DFT results

With rev-vdW-DF2, we obtain for the band of the O-H stretch of hydrogen-bonded OH bonded to Si (the 2nd highest in wavenumber of 3 such; one mode per cell) at the reacting site after the step O-SiMe3* + Sn(NMe2)4 → O-Sn(NMe2)3* + SiMe3(NMe2) (earlier: SiMe3(NMe2) binds at O-H and loses NMe2 as HNMe2) on hydroxylated (101) face of α-cristobalite SiO2 with 4.9 OH nm⁻² present as single silanols (1.6 nm² supercell) (remark: the product may have lower forms) a mean bond length ⟨r⟩ of the stretching bonds of 1.002 Å.
With r2SCAN+rVV10, we obtain for the band of the antisymmetric Al-N stretch of N bonded to three Al and Hf (the 2nd highest in wavenumber of 3 such; one mode per cell) at the reacting site after the step Hf(NMe2)4 → Hf(NMe2)3* + NMe2* on bare AlN(10-10) (0.9 nm² cell) (remark: the product may have lower forms) a mean bond length ⟨r⟩ of the stretching bonds of 1.890 Å and a longitudinal Cartesian force constant between the bonded atoms of 8.5 eV/Å².
With PBEsol, we obtain for the band of the O-H stretch of hydrogen-bonded OH bonded to two Hf (the lower in wavenumber of 2 such; one mode per cell) at the reacting site before the step O-H* + O-HfCl3* → (O)2HfCl2* + HCl (earlier: HfCl4 binds at O-H and loses Cl as HCl; one surface proton had also moved) on hydroxylated (001) face of monoclinic-phase HfO2 with bridge-bonded OH at an areal density of 7.6 nm⁻² (1.1 nm² supercell) a mean bond length ⟨r⟩ of the stretching bonds of 1.025 Å.
Calculations on the band of the C-C stretch of CH3 bonded to C (mixed with the symmetric N-C stretch of CH bonded to two C and N; Ru-N stretch of N bonded to two C and Ru; the 4th highest in wavenumber of 4 such; one mode per cell) at the reacting site after the step SiH3(NiPr2) → SiH3* + NiPr2* on pristine Ru(0001) slab (1.0 nm² supercell) with PBEsol (remark: the product may have lower forms) yield a mean bond length ⟨r⟩ of the stretching bonds of 1.525 Å.
With rev-vdW-DF2, we obtain for the band of the C-C stretch of CH bonded to two C (mixed with the bend of CH bonded to two C and Co; the 4th highest in wavenumber of 4 such; one mode per cell) at the reacting site after the step aniline → NHPh* + H* (aniline dissociates at a bond to H) on pristine Co(0001) slab (0.8 nm² supercell) (remark: the product may have lower forms) a mean bond length ⟨r⟩ of the stretching bonds of 1.437 Å.
Calculations on the band of the C-C stretch of CH3 bonded to C (mixed with the N-C stretch of CH3 bonded to N; N-C stretch of CH2 bonded to C and N; the 2nd highest in wavenumber of 3 such; one mode per cell) at the reacting site after the step Si-H* + Hf(NEtMe)4 → Si-Hf(NEtMe)3* + HNEtMe on Si(100)-(2×1):H with one H bonded to each Si of every dimer (1.2 nm² supercell) with r2SCAN+rVV10 (remark: the product may have lower forms) yield a mean bond length ⟨r⟩ of the stretching bonds of 1.522 Å, a longitudinal Cartesian force constant between the bonded atoms of 17.6 eV/Å² and a weight of the assigned motion in the band of 28 %.
With PBEsol, we obtain for the band of the antisymmetric C-H stretch of CH3 bonded to Si (6 modes per cell) at the reacting site before the step SiMe3* → SiMe2* + Me* (earlier: SiMe3(NMe2) dissociates at its bond to NMe2) on bare Al(111) (1.1 nm² cell) a mean bond length ⟨r⟩ of the stretching bonds of 1.105 Å.
With r2SCAN+rVV10, we obtain for the band of the O-H stretch of hydrogen-bonded OH bonded to Ga and In (one mode per cell) at the reacting site after the step O-H* + TiCl4 → O-TiCl3* + HCl on amorphous InGaZnO4 with a surface OH density of 6.9 nm⁻² (1.2 nm² supercell) (remark: one small patch, and a learned potential made the glass; the product may have lower forms) a mean bond length ⟨r⟩ of the stretching bonds of 0.973 Å, a longitudinal Cartesian force constant between the bonded atoms of 44.2 eV/Å² and a H-bond contact distance between H and Cl of 2.28 Å.
Calculations on the band of the S-H stretch of SH bonded to Zn (one mode per cell) at the reacting site before the step S-H* + HfCl4 → S-HfCl3* + HCl on cubic (zinc-blende) ZnS(110) with H2S adsorbed two-thirds molecularly and one-third dissociatively as SH and H, at one molecule per surface Zn site (1.2 nm² supercell) with r2SCAN+rVV10 yield a mean bond length ⟨r⟩ of the stretching bonds of 1.345 Å and a longitudinal Cartesian force constant between the bonded atoms of 24.8 eV/Å².
Calculations on the band of the C-H stretch of CH bonded to two C, Mo and Pt (mixed with the C-H stretch of CH bonded to two C and three Mo; one mode per cell) at the reacting site after the step Pt(MeCp)Me3 → Pt(MeCp)Me2* + Me* on pristine Mo(110) slab (1.1 nm² supercell) with PBEsol (remark: other bonds also changed, which the equation doesn't show; the product may have lower forms) yield a mean bond length ⟨r⟩ of the stretching bonds of 1.106 Å.
With rev-vdW-DF2, we obtain for the band of the Ge-O stretch of OH bonded to Ge (4 modes per cell) at the reacting site before the step O-H* + HfCl4 → O-HfCl3* + HCl on germanium (100)-(2×1) surface with one OH group and one hydrogen atom per dimer and the groups lined up on one side of the row (1.3 nm² supercell) a mean bond length ⟨r⟩ of the stretching bonds of 1.833 Å.
With r2SCAN+rVV10, we obtain for the band of the antisymmetric Ga-N stretch of NH bonded to three Ga (mixed with the Ga-N stretch of NH2 bonded to Ga; 11 modes per cell) on (NH2 + H)/GaN(10-10) at full coverage (one NH2 atop each surface Ga, one H atop each surface N) (1.0 nm² supercell) a mean bond length ⟨r⟩ of the stretching bonds of 1.949 Å and a longitudinal Cartesian force constant between the bonded atoms of 8.7 eV/Å².
With PBEsol, we obtain for the band of the antisymmetric N-C stretch of CH3 bonded to N (mixed with the rock of CH3 bonded to N; one mode per cell) at the reacting site after the step SiMe3(NMe2) → SiMe3* + NMe2* on pristine Ag(111) slab (1.2 nm² supercell) (remark: the product may have lower forms) a mean bond length ⟨r⟩ of the stretching bonds of 1.453 Å.
Calculations on the band of the antisymmetric N-H stretch of NH2 bonded to Si (the lower in wavenumber of 2 such; one mode per cell) at the reacting site after the step N-H* + SiMe3(NMe2) → N-SiMe3* + HNMe2 on Si3N4 (amorphous, surface NH2: 4.3 nm⁻², surface NH: 4.3 nm⁻²) (1.2 nm² supercell) with r2SCAN+rVV10 (remark: one small patch, and a learned potential made the glass; the product may have lower forms) yield a mean bond length ⟨r⟩ of the stretching bonds of 1.015 Å and a longitudinal Cartesian force constant between the bonded atoms of 40.8 eV/Å².
Calculations on the band of the antisymmetric Mo-F stretch of F bonded to Mo and Rh (the lower in wavenumber of 2 such; one mode per cell) at the reacting site after the step MoF6 → MoF5* + F* on bare Rh(111) (1.0 nm² cell) with r2SCAN+rVV10 (remark: the product may have lower forms) yield a mean bond length ⟨r⟩ of the stretching bonds of 2.021 Å and a longitudinal Cartesian force constant between the bonded atoms of 7.4 eV/Å².
Calculations on the band of the O-H stretch of hydrogen-bonded OH bonded to Si (the 3rd highest in wavenumber of 3 such; one mode per cell) at the reacting site after the step O-H* + HfCl4 → O-HfCl3* + HCl on (0001)-oriented SiC (4H polytype) with one OH bonded to each uppermost silicon atom (1.0 nm² supercell) with PBEsol (remark: an idealized termination; the product may have lower forms) yield a mean bond length ⟨r⟩ of the stretching bonds of 0.998 Å.